Calculated properties

Calculations on Se substituting for Te in Mg2Cd2S3Te in P3m1 (1 in 4) with r2SCAN yield a ΔE_sub of -0.8 eV.

Calculations on zirconium-site titanium (Ti_{Zr}) in K2NiF4-type Ba2O4Zr (substituted fraction x = 1/5) with r²SCAN+D3(BJ) yield a ΔE_sub of 0.8 eV.

With r2SCAN, we obtain for germanium-site antimony (Sb_{Ge}) in Ge3Hf5 in P6_3/mcm, no. 193 (substituted fraction x = 1/12) a ΔE_sub of 0.7 eV.

Calculations on gold-site silver (Ag_{Au}) (6-fold site) in Au7CuIn2Sb2 in Fmmm, no. 69 (substituted fraction x = 1/14) with PBEsol yield a ΔE_sub of 0.5 eV.

Calculations on barium-site rubidium (Rb_{Ba}) (site 3 of 3) in gamma-Ba4O9Ta2 in P6_3/m, no. 176 (substituted fraction x = 1/8) with SevenNet-l3i5 (machine-learned potential) yield a ΔE_sub of 3.1 eV.

Calculations on Hf substituting for Ni in B2 NiAl in Pm-3m (1 in 16) with r2SCAN yield a ΔE_sub of 3.1 eV.

With r2SCAN, we obtain for calcium-site yttrium (Y_{Ca}) in CaCrF5 in C2/c, no. 15 (substituted fraction x = 1/4) (remark: doubtful) a ΔE_sub of -0.6 eV.

With MACE-MPA-0+D3(BJ) (machine-learned potential), we obtain for Hf substituting for Y in CsYZnTe3 in Cmcm (1 in 6) a ΔE_sub of 2.1 eV.

Calculations on platinum-site zirconium (Zr_{Pt}) in Cu3Au-type Pt3V (substituted fraction x = 1/24) with r2SCAN (remark: doubtful: it includes the strain energy of another functional's geometry) yield a ΔE_sub of -1.0 eV.

Calculations on Hg substituting for Zn (site 2 of 6) in CdZn6S7 in R3m (1 in 18) with PBEsol yield a ΔE_sub of 1.3 eV.

Calculations on oxygen-site sulfur (S_{O}) in double perovskite Ba2O6SbSc (substituted fraction x = 1/24) with BEEF-vdW (remark: doubtful: it includes the strain energy of another functional's geometry) yield a ΔE_sub of 3.9 eV.

With vdW-DF3-opt1, we obtain for platinum-site gold (Au_{Pt}) (site 2 of 3) in Ca2Ge3MgPt4 in C222, no. 21 (substituted fraction x = 1/12) (remark: doubtful: it includes the strain energy of another functional's geometry) a ΔE_sub of 0.9 eV.

Calculations on Ta substituting for Zr in Hf3Zr2Ge3 in P63/mcm (1 in 8) with MS-PBEl (remark: doubtful: it includes the strain energy of another functional's geometry) yield a ΔE_sub of 0.6 eV.

With PBEsol, we obtain for yttrium-site barium (Ba_{Y}) in AlB2-type yttrium diboride (substituted fraction x = 1/8) a ΔE_sub of 4.6 eV.

With PBEsol, we obtain for gallium-site tin (Sn_{Ga}) in ordered ScRu2Ga0.5Al0.5 in P4/mmm, no. 123 (substituted fraction x = 1/4) a ΔE_sub of -0.1 eV.

Calculations on germanium-site tin (Sn_{Ge}) in orthorhombic zinc germanium dinitride (substituted fraction x = 1/8) with LAK (remark: doubtful: it includes the strain energy of another functional's geometry) yield a ΔE_sub of 1.0 eV.

With TM, we obtain for zirconium-site scandium (Sc_{Zr}) (next to 6 S) in S3Se2TeZr3 in P3m1, no. 156 (substituted fraction x = 1/12) (remark: doubtful: it includes the strain energy of another functional's geometry) a ΔE_sub of 0.1 eV.

With PBEsol, we obtain for titanium-site silver (Ag_{Ti}) in C54 titanium disilicide (substituted fraction x = 1/12) a ΔE_sub of 3.5 eV.

With PBEsol, we obtain for ruthenium-site indium (In_{Ru}) in Al2CuIrRu2 in P4/mmm, no. 123 (substituted fraction x = 1/8) (remark: doubtful) a ΔE_sub of 0.0 eV.

With mBEEF, we obtain for zirconium-site hafnium (Hf_{Zr}) (site 3 of 3) in C5TaWZr3 in R3m, no. 160 (substituted fraction x = 1/12) (remark: doubtful: it includes the strain energy of another functional's geometry) a ΔE_sub of -0.5 eV.

Calculations on germanium-site tin (Sn_{Ge}) (4-fold site) in Au4GaGe3La2 in C222, no. 21 (substituted fraction x = 1/9) with r²SCAN+SOC (remark: doubtful: it includes the strain energy of another functional's geometry) yield a ΔE_sub of 0.0 eV.

With MACE-MPA-0 (machine-learned potential), we obtain for niobium-site tantalum (Ta_{Nb}) (site 5 of 5) in ordered NbAs0.5P0.5 in C2, no. 5 (substituted fraction x = 1/16) a ΔE_sub of 0.3 eV.

Calculations on nitrogen-site sulfur (S_{N}) (site 2 of 4) in In3N2P in P1, no. 1 (substituted fraction x = 1/16) with r²SCAN+SOC (remark: doubtful) yield a ΔE_sub of -1.2 eV.

With r²SCAN+SOC, we obtain for palladium-site copper (Cu_{Pd}) in Ge2PdYZn in I-4m2, no. 119 (substituted fraction x = 1/5) a ΔE_sub of 1.0 eV.

Calculations on Cd substituting for In in Ti3In in Pm-3n (1 in 8) with MS-PBEl (remark: doubtful: it includes the strain energy of another functional's geometry) yield a ΔE_sub of 0.6 eV.

With r2SCAN, we obtain for cobalt-site iron (Fe_{Co}) (site 1 of 2) in Co6NbW in P-6m2, no. 187 (substituted fraction x = 1/18) (remark: doubtful: it includes the strain energy of another functional's geometry) a ΔE_sub of 0.5 eV.

With r2SCAN, we obtain for phosphorus-site silicon (Si_{P}) in Ag5O4PSe in P4/nmm, no. 129 (substituted fraction x = 1/4) a ΔE_sub of 0.4 eV.

With LDA, we obtain for As substituting for Si (4-fold site) in CaNiSi2 in C2/c (1 in 16) (remark: doubtful: it includes the strain energy of another functional's geometry) a ΔE_sub of 0.0 eV.

With HSE06, we obtain for carbon-site nitrogen (N_{C}) in CScSnZr in P-6m2, no. 187 (substituted fraction x = 1/8) a ΔE_sub of -2.0 eV.

With HSE06, we obtain for Sb substituting for Mo (site 1 of 2) in Mo2VSnS8 in P3m1 (1 in 6) (remark: doubtful: it includes the strain energy of another functional's geometry) a ΔE_sub of 4.7 eV.

Calculations on tantalum-site nickel (Ni_{Ta}) in D022 tantalum trialuminide (substituted fraction x = 1/9) with r²SCAN-L (remark: doubtful: it includes the strain energy of another functional's geometry) yield a ΔE_sub of 1.1 eV.

With PBEsol, we obtain for sulfur-site nitrogen (N_{S}) in CuS2Se3Y6 in C2/m, no. 12 (substituted fraction x = 1/8) a ΔE_sub of 1.4 eV.